Calculated properties

compound  symmetry  system  theory  remark  result
orthorhombic Nb₂B₃  Cmcm, orthorhombic  (011)-oriented single crystal, current direction [100], completely diffuse boundary scattering at the surfaces  r2SCAN + a Boltzmann size-effect model  not checked against measurements; its bulk resistivity comes from a calculation that missed its lab check  resistivity at 295 K for a film thickness of 5 nm 27.1 μΩ-cm; resistivity at 295 K for a film thickness of 10 nm 19.5 μΩ-cm; resistivity at 295 K for a film thickness of 20 nm 15.4 μΩ-cm
Al(001)/wz-AlN(0001)/Al(001) heterostructure under short-circuit conditions  -  8-cation-layer monodomain film, abrupt interfaces, face-centered cubic aluminum strained to match, polarization pointing from the first layer to the last  r2SCAN+rVV10  not checked against measurements; an electrode reconstructed  out-of-plane polar displacement of cations relative to anions in cation layer 1 0.58 Å; out-of-plane polar displacement of cations relative to anions in cation layer 2 0.59 Å; out-of-plane polar displacement of cations relative to anions in cation layer 3 0.59 Å; out-of-plane polar displacement of cations relative to anions in cation layer 4 0.59 Å; out-of-plane polar displacement of cations relative to anions in cation layer 5 0.59 Å; out-of-plane polar displacement of cations relative to anions in cation layer 6 0.59 Å
C replacing O in the W(110) / a-SiO₂ / W(110) stack with 1.8 O atoms per nm² in excess  -  1.2 angstrom from the electrode's outer atomic plane at interface no. 1, bonding partners 1 Si and 2 W, 8.8×10¹³ per square centimetre  r²SCAN  one site in one model  change in the electrode's Bader electron count caused by the defect -0.48; C–Si bond length, the shortest bond of the C atom 1.85 Å; Bader charge on C -1.89 e
5-atom Ag cluster on the bare, p(2×2)-reconstructed Si(100) surface with buckled dimers  -  lowest-energy structure lying parallel to the surface  r2SCAN+rVV10  -  shortest intracluster Ag–Ag distance 2.74 Å; shortest distance to a surface Si atom 2.55 Å; cluster charge by Bader (QTAIM) partitioning 0.17 e; total Hirshfeld spin moment of the cluster 0.0 μB; cluster–substrate binding energy excluding the relaxation of the detached cluster (positive = bound) 9.42 eV
gas-phase dissociative electron attachment e⁻ + GaEt → Ga⁻ + C2H5  -  -  r2SCAN-D4//ωB97X-D3(BJ)  not checked against measurements; an atom's spin-orbit lowering may be too small  E_th (thermochemical, 0 K) 1.79 eV
free-standing (110) slab of tetragonal (P42/nmc) Hf₀.₅Zr₀.₅O₂ with 6 cation layers  -  hkl relative to a 3.6 Å × 3.6 Å × 5.2 Å cell, alternating Hf and Zr cation planes, each surface covered with 1 H₂O per 26 Å² cell  HSE06 on r2SCAN+rVV10 geometries  not checked against measurements; it may have no barrier to the lower form; sensitive to the arrangement of H; only metastable  abs. face-to-face vacuum-level offset 0.02 eV; ionisation energy change ΔIE from the bare film (bulk band-edge reference, two-face average) -0.98 eV
Ru (0001), bare  -  reaction HfCl4 → HfCl3* + Cl* at a full inhibitor layer of trimethoxy(propyl)silane (bound by Si(nPr)(OMe)3 → SiC6H15O3* + ½ H2; 1.9 per nm²), less one molecule per cell,, A = 1.57 nm² per cell  optB88-vdW//r2SCAN+rVV10  not checked against measurements  ΔE_TS (vs. separated reactants) -2.50 eV; E_a from the adsorbed state 0.33 eV; shift of the transition-state energy by the inhibitor, inhibited less uninhibited surface, each at its best site -0.26 eV; ΔE_r for forming the adsorbed products from the non-interacting reactants -2.54 eV
low-density a-InGaZnO₄ (ρ = 4.75 g/cm³)  -  Ga atom (neighbours O at 1.81, 1.82, 1.84 and 1.90 Å; nearest metal Ga at 3.08 Å), quenched sample no. 8, free of defects  LAK ΔSCF on r2SCAN geometries  not checked against measurements; a learned potential made the glass  E_B(Ga 2p) − ⟨E_B(Ga 2p, defect-free film)⟩ -0.43 eV
Si dangling bond (backed by three N) near the interface of SiO2 on Si3N4  -  6.8 Å into the amorphous Si3N4 from interface 1, Fermi level at the VBM of amorphous Si3N4, against H2 molecules  r²SCAN  one site in one model; not checked against measurements  formation energy in charge state +1, referenced to the H-passivated site -1.46 eV
CHCC/t-MoSi₂(112) (Si-terminated)  -  -  rev-vdW-DF2  -  shortest C–Si bond length between adsorbate and surface 1.84 Å; shortest C–Mo bond length between adsorbate and surface 2.30 Å; longest C–C bond in the adsorbed species 1.38 Å; d_C–H of the adsorbed species 1.09 Å
TiN (100), bare  -  reaction [C2H6N]* + Mo(PhEt)2 → [C2H6N]Mo(PhEt)* + PhEt (Mo(PhEt)2 = bis(ethylbenzene)molybdenum) at a full inhibitor layer of bis(dimethylamino)dimethylsilane (bound by SiMe2(NMe2)2 → SiC4H12N* + C2H6N*; 1.1 per nm²), less one molecule per cell,, A = 1.78 nm² per cell  r2SCAN+rVV10  not checked against measurements; a structure isn't fully relaxed  ΔE_r for forming the adsorbed products from the non-interacting reactants -1.44 eV
the reaction CH3NC(CH3)NC* → CH2NC(CH3)NC* + H* on Rh(111)  -  -  optB88-vdW//rev-vdW-DF2  not checked against measurements  Δ_rE for separately adsorbed species -0.09 eV
polar orthorhombic (Pca21) HfO₂ with Sc on 18.8% of the cation sites and compensating vacancies on 4.69% of the O sites  -  zero stress, single Hf₂₆Sc₆O₆₁ SQS, single domain, axis 1 ∥ long axis, axis 3 ∥ P (fluorite reference)  r2SCAN+rVV10  not checked against measurements; the polar phase is strongly distorted; a more distorted form of the stress-free polar phase is lower  elastic tensor component C44 70 GPa; elastic tensor component C55 51 GPa; elastic tensor component C66 89 GPa
an isolated pair of neutral Mo and Pb atoms  -  lowest electronic state found, positive if the Pb end is positive  scalar-relativistic r2SCAN  -  dipole at 0.9 Å internuclear separation -5.17 D; dipole at 1 Å internuclear separation -5.57 D; dipole at 1.1 Å internuclear separation -5.86 D; dipole at 1.2 Å internuclear separation -5.56 D; dipole at 1.3 Å internuclear separation -4.76 D; dipole at 1.4 Å internuclear separation -1.45 D
the reaction MoH2Cp2(g) + 10 H2O(g) → Mo(s) + 10 CO(g) + 16 H2(g)  -  -  CCSD(T) with measured sublimation enthalpies  -  ΔH_rxn(298 K) 10.69 eV
amorphous In-Ga-Zn oxide (In:Ga:Zn = 1:2:1)  -  O atom (bonded to 3 Ga; 3.52 Å from the defect) at an O vacancy (charge 0; the missing O was bonded to 1 In, 2 Ga and 1 Zn; nearest metals Ga at 1.6 Å, In at 1.7 Å, Ga at 2.1 Å, Zn at 2.5 Å and Zn at 3.6 Å)  r²SCAN  such values missed their lab check; a learned potential made the glass  ¹⁷O quadrupolar coupling constant C_Q 5.59 MHz; η (EFG) 0.48